Simulation summary

With PBEsol, we obtain for Sb_5 cluster on the clean RuAl(110) surface (lowest in energy among the heaped or upright isomers) a shortest Sb-Sb distance within the cluster of 2.97 Å, a shortest distance to a surface Ru atom of 2.58 Å, a net Bader charge on the cluster of 0.29 e, a net Hirshfeld spin moment on the cluster of 0.0 μB and an adhesion energy against the free cluster frozen in this shape (positive if bound) of 13.09 eV.
With r2SCAN+rVV10, we obtain for a supported Sb_5 cluster on SiC(0001) (4H polytype, one terminal H on every top Si site) (most stable isomer lying flat on the surface) a shortest Sb-Sb distance within the cluster of 2.67 Å, a shortest distance to a surface H atom of 3.07 Å, a net Bader charge on the cluster of 0.05 e, a net Hirshfeld spin moment on the cluster of 0.9 μB and an adhesion energy against the free cluster frozen in this shape (positive if bound) of 0.61 eV.